DFT results

crystal; symmetry; theory; bulk modulus B [GPa]
Fe12B4As3; P42/mmc; r2SCAN; 146
Y5Pt2In4; Pbam; r2SCAN; 76